Simulation summary

amorphous Si3N4 with 4.3 NH2 and 4.3 NH per nm², reaction Ru(PhEt)(Et-chd) → Ru(PhEt)* + Et-chd (Ru(PhEt)(Et-chd) = (1-ethyl-1,4-cyclohexadiene)(ethylbenzene)ruthenium) at a full inhibitor layer of butanal (bound by butanal → C4H8O*; 0.9 per nm²), 1.16 nm² cell, gas at 10 Pa | transition-state theory on rev-vdW-DF2//r²SCAN+rVV10 (remark: not checked against measurements; from a constrained structure, not a true saddle; its edge-sharing tetrahedra may be unusually reactive; one patch of a glass that a learned potential made; the slab has a lower form; with estimated vibrations) | log10(r_net / s⁻¹) per site at 150 °C, competing reactions neglected -17.4 | log10(r_net / s⁻¹) per site at 250 °C, competing reactions neglected -13.1 | log10(r_net / s⁻¹) per site at 350 °C, competing reactions neglected -10.1
amorphous SiO2 of ordinary density, built by bond switching, one Kr atom, at one cell's bottleneck, in a ring of 10 Si and 10 O atoms, centred 2.59 Å from the nearest atom of the undisturbed glass, closest contact Kr to O 2.85 Å | r²SCAN+rVV10 (remark: this method missed its lab check on average over such films; the glass is a bond-switching model) | activation energy of permeability (peak of the lowest-barrier path across the glass, gas-phase reference) 0.67 eV | energy barrier for diffusion along the easiest path through the glass (highest point minus lowest-energy site) 0.96 eV | zero-point vibrational energy correction to the permeation barrier height 0.02 eV
TiSi2 (space group Fddd), randomly placed C atoms on Si sites, 2.9 per 100 lattice sites, or 4% of the Si sites, atoms at rest, averaged over directions | PBEsol + Kubo-Greenwood (remark: not checked against measurements) | residual electrical resistivity 29.4 μΩ cm | residual resistivity per unit defect concentration 10 μΩ cm per % of sites
amorphous In-Ga oxide (In:Ga = 3:1), O atom (bonded to 2 In and 1 Ga; 3.73 Å from the defect) at interstitial H (charge -1; as H on metal; nearest metals In at 1.8 Å, In at 1.9 Å, Ga at 2.8 Å, Ga at 3.0 Å and Ga at 3.7 Å) | LAK on r²SCAN geometries (remark: such values missed their lab check; a learned potential made the glass; usually not the lowest form at this charge) | ¹⁷O quadrupole coupling constant (C_Q) 5.40 MHz
wurtzite AlN(0001) film sandwiched between two W(110) electrodes under short-circuit boundary conditions, 10 cation layers thick, bcc W strained to match the film, abrupt interfaces, single domain | TASK on r²SCAN+rVV10 geometries (remark: not checked against measurements) | Ez in the film (+z along the out-of-plane polarization) 4.1 MV/cm
polar orthorhombic (Pca21) ZrO2 with La on 6.25% of the cation sites and Nb on 6.25% of the cation sites, (001) film at +2% biaxial strain, one quasi-random Zr28La2Nb2O64 cell | HSE06 on r²SCAN+rVV10 geometries (remark: not checked against measurements) | calculated band gap Eg (counting any defect levels) 4.69 eV
gaseous Zr(NMe2), name: (dimethylamido)zirconium | r²SCAN-D4//ωB97X-D3(BJ) (remark: not checked against measurements; a ground state's spin is unsure) | ionization energy without geometry relaxation 5.56 eV | adiabatic ionization potential with rearrangement of the cation 5.48 eV | VEA 0.51 eV | electron affinity (adiabatic) 0.59 eV
gas-phase dissociative electron attachment e⁻ + Hf(iPr)(OMe)3 → Hf(iPr)(OMe)2 + OCH3⁻ | r²SCAN-D4//ωB97X-D3(BJ) (remark: not checked against measurements) | thermodynamic threshold energy at 0 K 3.79 eV
amorphous HfO2 with 6.7 OH per nm², reaction O-H* + Hf(MeCp)2Me(OMe) → O-Hf(MeCp)2(OMe)* + CH4 (Hf(MeCp)2Me(OMe) = methoxo(methyl)bis(methylcyclopentadienyl)hafnium) at a full inhibitor layer of acetylacetone (enol) (bound by Hacac + OH* → C5H7O2* + H2O; 3.3 per nm²), less one molecule per cell,, 1.19 nm² cell | rev-vdW-DF2//r²SCAN+rVV10 (remark: not checked against measurements; one patch of a glass that a learned potential made; the separated products may be too high) | ΔEr for non-interacting reactants going to non-interacting products -0.97 eV
InGaZnO4 (amorphous, low density, 5.24 g/cm³), O atom (neighbours In at 2.06 Å (which has 5 O), In at 2.06 Å (6 O), In at 2.14 Å (5 O), In at 2.64 Å (6 O)), pristine structure from quench run 3, 1 eV line broadening, absolute energy scale set by the measured peak of ZnO | r²SCAN with half a core hole (remark: not checked against measurements; a learned potential made the glass) | O K-edge absorption cross section at the 1st of 2 peaks 1.10 Mb | O K-edge XAS intensity at the top of peak 2 of 2 (as a cross section) 0.84 Mb
monoclinic ZrO2(010) between TiN(001) electrodes with 5.5 more O per nm², O atom (bonded to 2 Ti at 1.93 to 2.07 Å and 1 Zr at 2.13 Å; 2.0 Å into the monoclinic ZrO2(010) from the electrode's outer plane) in a stack | LAK ΔSCF on r²SCAN geometries (remark: atoms' shifts narrowly missed their lab check; one small model of the interface; the oxide's binding energies are probably too high) | O 1s CEBE (zero at EF, scale calibrated to one measured line) 529.70 eV
Mo(NH)(OH)Cl bound to the (001) face of β-Mo2N terminated by both molybdenum and nitrogen | rev-vdW-DF2 | shortest bond from adsorbate Mo to surface Mo 2.57 Å | minimum adsorbate–surface Cl–Mo distance 2.50 Å | minimum adsorbate–surface N–Mo distance 2.05 Å | minimum adsorbate–surface O–Mo distance 2.13 Å | intramolecular Mo–Cl bond length of the adsorbed species 2.77 Å | intramolecular Mo–N bond length of the adsorbed species 1.87 Å
polar Pca2₁ phase of HfO2 with 6.25 cat.% Y and compensating vacancies on 1.56% of O sites, zero pressure, single Hf30Y2O63 SQS realization, uniform (no nucleation or domain walls) switching through the tetragonal phase | HSE06 on r²SCAN+rVV10 geometries (remark: not checked against measurements; the tetragonal structure is distorted) | polarization switching barrier 61.0 meV per formula unit
Si2N2O (disilicon dinitride oxide) (space group Cmc21), (Vac_N–Al_Si) defect complex, charge +1, spin 1/2, about C1 symmetry, nucleus: O with 2 Si at 1.59 to 1.66 Å, 1.59 Å from the atom with the most spin | HSE06 (remark: this charge is never the stable one; not fully relaxed) | oxygen-17 hyperfine interaction tensor eigenvalue closest to zero -19.4 MHz | ¹⁷O A-tensor eigenvalue of intermediate magnitude -20.0 MHz | ¹⁷O principal hyperfine coupling constant (largest in magnitude) -40.8 MHz | core-polarization contribution to the ¹⁷O isotropic hyperfine coupling constant 5.31 MHz
isolated Rh adatom at a close-packed step edge of Ta(110) | transition-state theory on r²SCAN+rVV10 with PBEsol's prefactor (remark: this method missed its lab check on barriers; the program warned about an electronic state; the slab's magnetism may be an artefact; the prefactor is assumed, and may be tenfold off) | per-path rate constant for interlayer exchange down the step at 25 °C 0.00072 s⁻¹ | per-path rate constant for interlayer exchange down the step at 100 °C 0.87 s⁻¹ | per-path rate constant for interlayer exchange down the step at 250 °C 2800 s⁻¹ | per-path rate constant for interlayer exchange down the step at 400 °C 250000 s⁻¹
OH adsorbed on Si-terminated tetragonal MoSi2(112) precovered with 14.5 O per nm², 1.24 nm² cell | rev-vdW-DF2 (remark: the surface itself rearranges; the layer rearranges into a lower form than its reference; the layer has a lower arrangement that the search missed; may include a further rebuilding of the surface) | total net Bader charge summed over the adsorbate atoms -0.79 e | adsorbate-induced work function change -0.08 eV | highest adsorbate normal-mode frequency (harmonic approximation) 3707 cm^-1